Fe4Co4GaAl4Si3 (P-43m) / r2SCAN / modulus of rigidity (G) 154 GPa / Young modulus 379 GPa
Cd7HgTe8 (F-43m) / r2SCAN+rVV10 / modulus of rigidity (G) 14 GPa / Young modulus 37 GPa